Computed values

PW91 run on Ba2CaPbO (P4/mmm, no. 123) (remark: doubtful: it includes the strain energy of another functional's geometry) finished: energy of mixing from Ba3PbO and Ca3PbO in the Pm-3m structure = 62.55 meV/atom